gaseous WF5Cl⁻, doublet, anion of: chloropentafluorotungsten by ωB97X-D3(BJ) → shortest W–F bond length (central atom to ligand) 1.874 Å, maximum centre-to-ligand W–F distance 1.915 Å, d(W–Cl) 2.365 Å, smallest angle subtended at tungsten by its chlorine and fluorine neighbours 90 °, largest ∠Cl–W–F 180 °, minimum F-W-F angle 87 °
gaseous WF5⁺, singlet, cation of: tungsten pentafluoride by ωB97X-D3(BJ) → shortest W–F bond length (central atom to ligand) 1.779 Å, maximum centre-to-ligand W–F distance 1.805 Å, minimum F-W-F angle 90 °, max. bond angle F-W-F 180 °
gaseous WF5(NHMe)⁻, doublet, anion of: pentafluoro(methylamido)tungsten by ωB97X-D3(BJ) → shortest W–F bond length (central atom to ligand) 1.889 Å, maximum centre-to-ligand W–F distance 1.967 Å, d(W–N) 1.953 Å, minimum F-W-F angle 86 °, max. bond angle F-W-F 177 °, smallest angle subtended at tungsten by its fluorine and nitrogen neighbours 87 °
gaseous WF5 by PBE0-D3(BJ) → shortest W-F bond length (center to ligand) 1.805 Å, maximum W-F distance between the central atom and its ligands 1.882 Å, intrinsic atomic orbital partial charge on the central tungsten 2.25 e, q(W) of the central atom from Bader analysis 3.08 e
gaseous WF5(NEt2)⁻, doublet, anion of: (diethylamido)pentafluorotungsten by ωB97X-D3(BJ) → shortest W–F bond length (central atom to ligand) 1.914 Å, maximum centre-to-ligand W–F distance 1.961 Å, d(W–N) 1.956 Å, minimum F-W-F angle 88 °, max. bond angle F-W-F 177 °, smallest angle subtended at tungsten by its fluorine and nitrogen neighbours 91 °
gaseous WF5I by PBE0-D3(BJ) → shortest W-F bond length (center to ligand) 1.836 Å, maximum W-F distance between the central atom and its ligands 1.846 Å, W-I bond length (central atom to ligand) 2.632 Å, intrinsic atomic orbital partial charge on the central tungsten 2.21 e, q(W) of the central atom from Bader analysis 3.28 e